r2SCAN predicts that CaMg4Ir (Pmma) has a partial DOS of Ca 3d states at EF per eV and Ca atom of 0.59 and a partial DOS of Ir 5d states at EF per eV and Ir atom of 0.40.

r2SCAN predicts that tetragonal FePd₉Sb₂ (P4/mmm) has a partial DOS of Fe 3d states at EF per eV and Fe atom of 1.23, a partial DOS of Pd 4d states at EF per eV and Pd atom of 0.28, a partial DOS of Sb 5s states at EF per eV and Sb atom of 0.025 and a partial DOS of Sb 5p states at EF per eV and Sb atom of 0.48.

r2SCAN predicts that CaCu3Ge (Cmcm) has a partial DOS of Ca 3d states at EF per eV and Ca atom of 0.46, a partial DOS of Cu 3d states at EF per eV and Cu atom of 0.13, a partial DOS of Ge 4s states at EF per eV and Ge atom of 0.032 and a partial DOS of Ge 4p states at EF per eV and Ge atom of 0.60.

r2SCAN gives triclinic Ta₂Nb₅Pd₂ (P1̄) a partial DOS of Ta 5d states at EF per eV and Ta atom of 0.82, a partial DOS of Nb 4d states at EF per eV and Nb atom of 0.93 and a partial DOS of Pd 4d states at EF per eV and Pd atom of 0.37.

r²SCAN+rVV10 gives CaLa5S6 (C2/m) a partial DOS of Ca 3d states at EF per eV and Ca atom of 0.20, a partial DOS of La 5d states at EF per eV and La atom of 0.73, a partial DOS of La 4f states at EF per eV and La atom of 0.16 and a partial DOS of S 3p states at EF per eV and S atom of 0.052.

r2SCAN predicts that monoclinic La₃Pd₂Au₄ (C2/m) has a partial DOS of La 5d states at EF per eV and La atom of 1.03, a partial DOS of La 4f states at EF per eV and La atom of 0.11, a partial DOS of Pd 4d states at EF per eV and Pd atom of 0.15 and a partial DOS of Au 5d states at EF per eV and Au atom of 0.057.

r2SCAN predicts that Pt5SiBi (P4/mmm) has a partial DOS of Pt 5d states at EF per eV and Pt atom of 0.39, a partial DOS of Si 3p states at EF per eV and Si atom of 0.057, a partial DOS of Bi 6s states at EF per eV and Bi atom of 0.13 and a partial DOS of Bi 6p states at EF per eV and Bi atom of 0.49.

r2SCAN gives tetragonal Mn₂CoZnN (P4/mmm) a partial DOS of Mn 3d states at EF per eV and Mn atom of 0.34, a partial DOS of Co 3d states at EF per eV and Co atom of 0.59, a partial DOS of Zn 3d states at EF per eV and Zn atom of 0.011 and a partial DOS of N 2p states at EF per eV and N atom of 0.12.

r2SCAN predicts that hexagonal CePt₂In (P6₃/mmc) has a partial DOS of Ce 5d states at EF per eV and Ce atom of 0.55, a partial DOS of Ce 4f states at EF per eV and Ce atom of 2.61, a partial DOS of Pt 5d states at EF per eV and Pt atom of 0.22, a partial DOS of In 5s states at EF per eV and In atom of 0.050 and a partial DOS of In 5p states at EF per eV and In atom of 0.62.

r2SCAN predicts that orthorhombic SrCu₃Ga (Imma) has a partial DOS of Sr 4d states at EF per eV and Sr atom of 0.49, a partial DOS of Cu 3d states at EF per eV and Cu atom of 0.11, a partial DOS of Ga 4s states at EF per eV and Ga atom of 0.036 and a partial DOS of Ga 4p states at EF per eV and Ga atom of 0.84.

r2SCAN gives monoclinic Ti₂Mo₆Al (C2/m) a partial DOS of Ti 3d states at EF per eV and Ti atom of 0.87, a partial DOS of Mo 4d states at EF per eV and Mo atom of 0.57 and a partial DOS of Al 3p states at EF per eV and Al atom of 0.28.

r2SCAN gives orthorhombic ordered Ba₀.₅Sr₀.₅Sn (Amm2) a partial DOS of Ba 5d states at EF per eV and Ba atom of 0.42, a partial DOS of Sr 4d states at EF per eV and Sr atom of 0.25, a partial DOS of Sn 5s states at EF per eV and Sn atom of 0.022 and a partial DOS of Sn 5p states at EF per eV and Sn atom of 0.19.